HSE06 on r2SCAN+rVV10 geometries run on Ce-doped 180° (100) domain wall (Ce on the Hf site) in the polar orthorhombic Pca2_1 phase of HfO2, tetragonal pattern inverted, polar layers in register, defect in charge state 0 at (0, 0, 0) (non-polar parent cell), wall coverage 1 per 51 Å², O-crossing path for wall motion through the cation plane (remark: not checked against measurements) finished: ΔE‡ of the domain-wall step through the defect, easier direction = 0.017 eV, Ea for the wall step through the defect, harder direction = 0.274 eV, ΔE_barrier for the DW to pass the defect, overall, easier direction = 0.364 eV, maximum cumulative energy rise as the domain wall passes the defect, harder direction = 0.413 eV, barrier to domain-wall motion in the defect-free reference, same wall area = 0.097 eV
r2SCAN+rVV10 run on Er on the Al site at the 180° domain boundary on the (11-20) plane in wurtzite AlN, armchair inversion domain boundary, supercell charge 0, wall cross-section 107 Å² per defect, wall advancing without bending (remark: not checked against measurements) finished: ΔE‡ of the domain-wall step through the defect, easier direction = 1.851 eV, Ea for the wall step through the defect, harder direction = 1.851 eV, ΔE_barrier for the DW to pass the defect, overall, easier direction = 2.159 eV, maximum cumulative energy rise as the domain wall passes the defect, harder direction = 2.159 eV, barrier to domain-wall motion in the defect-free reference, same wall area = 2.042 eV
r2SCAN+rVV10 run on Ge in place of Ga at the 180° domain wall on (21-30) in wurtzite GaN, an IDB* with a kink every 2½ cells, whose step moves those kinks, charge +1, one defect per 87 Å² of wall (remark: not checked against measurements; uncorrected for its images' field, which can attract the wall) finished: ΔE‡ of the domain-wall step through the defect, easier direction = 1.340 eV, Ea for the wall step through the defect, harder direction = 1.341 eV, ΔE_barrier for the DW to pass the defect, overall, easier direction = 1.341 eV, maximum cumulative energy rise as the domain wall passes the defect, harder direction = 1.406 eV
HSE06 on r2SCAN+rVV10 geometries run on Cd on the Zn site at the 180° domain boundary on the (21-30) plane in wurtzite ZnO, IDB* wall with one kink per 2.5 unit cells, moving by kink propagation, q = 0, wall area per defect 89 Å² (remark: not checked against measurements) finished: ΔE‡ of the domain-wall step through the defect, easier direction = 0.437 eV, Ea for the wall step through the defect, harder direction = 0.441 eV, ΔE_barrier for the DW to pass the defect, overall, easier direction = 0.567 eV, maximum cumulative energy rise as the domain wall passes the defect, harder direction = 0.576 eV, barrier to domain-wall motion in the defect-free reference, same wall area = 0.486 eV